Task: estimate the DFT (r2SCAN) result for Zr4Rh2N (#227).
Answer: volume 17 Å³ per atom

Q: What does r2SCAN+rVV10 give for Sc3HgN (#221)?
A: The volume is 17 Å³ per atom.